First-principles data

BeCdSe2 (Cm, No. 8) / r2SCAN / a 13.06 angstrom / b-axis length 3.915 angstrom / lattice parameter c 7.059 angstrom / density 5.198 g/cm^3 / nearest-neighbor distance averaged over all atoms 2.342 angstrom / lattice parameter β (conventional cell) 98.60 deg
Ca3CdF8 (Pm-3m) / r2SCAN / formation enthalpy -3.82 eV/atom
BeCd3S2Se2 (R3m) / PBEsol / V/N 19.0 A^3/atom
Ge2S3 (C2/m, No. 12) / SCAN (remark: doubtful: it includes the strain energy of another functional's geometry) / formation enthalpy -0.24 eV/atom
HgCd3STe3 (R3m, No. 160) / r2SCAN / a 4.524 angstrom / lattice parameter c 44.28 angstrom / density 6.047 g/cm^3 / nearest-neighbor distance averaged over all atoms 2.728 angstrom
RhPdCuAl (F-43m, No. 216), at 12 GPa / r2SCAN (remark: without LO-TO splitting) / top zone-centre optical mode 319 cm^-1
CaPtP (P63/mmc) / r2SCAN / ρλ along the c-axis 80.81 10⁻¹⁶ Ω m²
zinc metagermanate (ZnGeO3) (Amm2, No. 38) / r2SCAN / computed band gap 1.94 eV